## tetragonal iron digermanide (I4/mcm, #140), Hf at the Fe position, 1 out of 8
DFT (LDA) results
remark: doubtful
net spin magnetisation per cell: 7.94 μB

## cubic V3Te (Pm-3n, #223)
DFT-HSE06 results
calculated VBM–CBM gap: 0.0 eV